Simulation summary

We ran r2SCAN on Tl2O3 (Ia-3) and found that its plasma frequency is 0.69 eV, its rms Fermi velocity is 2.42 ×10⁵ m/s and its resistivity times mean free path is 468 ×10⁻¹⁶ Ω m².
We ran r2SCAN on Ti₂Pd₅Pt (Pbam) and found that its plasma frequency is 2.50 eV, its rms Fermi velocity is 3.52 ×10⁵ m/s, its resistivity times mean free path is 34.0 ×10⁻¹⁶ Ω m², its lowest plasma frequency is 2.42 eV, its highest plasma frequency is 2.62 eV and its resistivity times mean free path along best axis is 32.3 ×10⁻¹⁶ Ω m².
We ran r2SCAN on LaPd7Cu5 (Imm2) and found that its plasma frequency is 3.65 eV, its rms Fermi velocity is 5.11 ×10⁵ m/s, its resistivity times mean free path is 20.3 ×10⁻¹⁶ Ω m², its lowest plasma frequency is 3.40 eV, its highest plasma frequency is 4.09 eV and its resistivity times mean free path along best axis is 16.4 ×10⁻¹⁶ Ω m².
When Y₅SbTe₅ (C2/m) is calculated with r²SCAN+rVV10, the plasma frequency is 3.33 eV, the rms Fermi velocity is 6.53 ×10⁵ m/s, the resistivity times mean free path is 29.9 ×10⁻¹⁶ Ω m², the lowest plasma frequency is 2.93 eV, the highest plasma frequency is 3.64 eV and the resistivity times mean free path along best axis is 26.0 ×10⁻¹⁶ Ω m².